Calculated properties

the Ba2BiSbO6(01-12)/MgGeAs2(001) interface was studied in r2SCAN+rVV10, where its shortest interatomic distance across the interface equals 1.88 Å.

Within r2SCAN+rVV10, the TiIr3(110)/ZrSe3(001) interface is found to have a shortest interatomic distance across the interface of 2.46 Å and an interface dipole potential of 0.0127 eV.

the Ta5Si3(110)/PbSe(110) interface was studied in r2SCAN+rVV10, where its shortest interatomic distance across the interface equals 2.58 Å and its interface dipole potential equals -0.0527 eV.

the Ni3S2(01-12)/ZnAl2O4(110) interface, lattice match 2 was studied in r2SCAN+rVV10, where its shortest interatomic distance across the interface equals 1.88 Å and its interface dipole potential equals 0.590 eV.

Within r2SCAN+rVV10, the V3B4(112)/CaAgAs(10-10) interface is found to have a shortest interatomic distance across the interface of 2.07 Å and an interface dipole potential of 1.35 eV.

the TmTl(100)/GeSb2Te4(0001) interface, lattice match 2 was studied in r2SCAN+rVV10, where its shortest interatomic distance across the interface equals 2.95 Å and its interface dipole potential equals -0.854 eV.

the Ti2GaN(0001)/La2Zr2O7(110) interface was studied in r2SCAN+rVV10, where its shortest interatomic distance across the interface equals 2.00 Å and its interface dipole potential equals 2.58 eV.

the HoTe(100)/rhombohedral GeTe(11-20) interface was studied in r2SCAN+rVV10, where its shortest interatomic distance across the interface equals 2.85 Å and its interface dipole potential equals -1.00 eV.

Cmcm ZrSi2(021) on P-4m2 AlGaAs2(112) [zincblende (110)] was studied in r2SCAN+rVV10, where its shortest interatomic distance across the interface equals 2.32 Å and its interface dipole potential equals 0.472 eV.

Within r2SCAN+rVV10, the YSi(111)/cubic SrZrO3(110) interface, lattice match 3 is found to have a shortest interatomic distance across the interface of 2.13 Å and an interface dipole potential of 1.01 eV.

the PdAs2(110)/NaInSe2(10-14) interface was studied in r2SCAN+rVV10, where its shortest interatomic distance across the interface equals 2.48 Å and its interface dipole potential equals 0.844 eV.

Within r2SCAN+rVV10, the Nb2Se(001)/BeO(10-10) interface is found to have a shortest interatomic distance across the interface of 2.56 Å and an interface dipole potential of -0.144 eV.

Within r2SCAN+rVV10, the W2B(001)/Sr2Sn(001) interface is found to have a shortest interatomic distance across the interface of 2.91 Å and an interface dipole potential of 2.86 eV.

Within r2SCAN+rVV10, Imm2 Cu2SnTe3(010) on Pm-3m RbCaF3(110), fit 4 is found to have a shortest interatomic distance across the interface of 2.06 Å and an interface dipole potential of 0.426 eV.

Within r2SCAN+rVV10, the Rh(100)/Ho2O2Se(01-11) interface is found to have a shortest interatomic distance across the interface of 2.18 Å and an interface dipole potential of 1.42 eV.

Within r2SCAN+rVV10, the Pt2Si(100)/SrSe(100) interface is found to have a shortest interatomic distance across the interface of 2.64 Å and an interface dipole potential of 2.13 eV.

the Ir3Ge7(110)/InAs(110) interface was studied in r2SCAN+rVV10, where its shortest interatomic distance across the interface equals 2.42 Å and its interface dipole potential equals 0.255 eV.

the CrSi2(10-10)/Na2PtO2(001) interface was studied in r2SCAN+rVV10, where its shortest interatomic distance across the interface equals 1.83 Å.

Within r2SCAN+rVV10, the ZnSb(100)/SiO2(001) [I-42d] interface is found to have a shortest interatomic distance across the interface of 1.86 Å.

Within r2SCAN+rVV10, the CoPt(001)/MgAl2Se4(0001) interface, lattice match 2 is found to have a shortest interatomic distance across the interface of 2.38 Å and an interface dipole potential of 0.623 eV.

the ScPt(111)/Rb2O(111) interface was studied in r2SCAN+rVV10, where its shortest interatomic distance across the interface equals 2.01 Å and its interface dipole potential equals 3.27 eV.

Within r2SCAN+rVV10, the ScAl3(111)/LiNbO2(0001) interface is found to have a shortest interatomic distance across the interface of 2.92 Å and an interface dipole potential of 2.71 eV.

Fm-3m Cu(100) on Immm K2PtS2(011), fit 2 was studied in r2SCAN+rVV10, where its shortest interatomic distance across the interface equals 2.38 Å and its interface dipole potential equals 2.73 eV.

Within r2SCAN+rVV10, the PtCoO2(01-12)/ZnSb(010) interface is found to have a shortest interatomic distance across the interface of 1.98 Å and an interface dipole potential of 0.580 eV.